Computed values

interstitial Co in amorphous TeO2, q = 0, cell-to-cell mean | DD-PBE0 on r2SCAN geometries (remark: not checked against measurements; a learned potential made the glass) | ΔE‡ for 10 Å migration from the lowest-energy site: 2.16 eV
an extra Co atom in amorphous SiO2 of ordinary density, built by bond switching, charge 0, mean over cells | DD-PBE0 on r2SCAN geometries (remark: not checked against measurements; the glass is a bond-switching model; an electronic state is unsure) | ΔE‡ for 10 Å migration from the lowest-energy site: 0.83 eV